Simulation summary

Crystal & Space group & Case & Theory & Remark & Result \\
\hline
Ni$_7$GaAs$_2$ & I4/mmm & Si dopant on an As site (Si$_\text{As}$), sublattice concentration 1/10 & MACE-MPA-0 (machine-learned potential) & - & substitution energy -0.53 eV \\
Pt2Cu3Zn3 & Pmmm & neutral Zn vacancy (site 2 of 3), 32-atom cell, from the pure elements & TM & doubtful: it includes the strain energy of another functional's geometry & formation energy 1.53 eV \\
ordered ScSe$_{0.5}$S$_{0.5}$ & R3m & (11$\bar{2}$0) surface, thickness t = 7.3 Å & DFT-PBEsol & - & surface energy 1.24 J/m2 \\
K4AgCl5 & I4 & (110) surface, 13.5 Å film & DFT (LDA) & - & calculated band gap 2.79 eV \\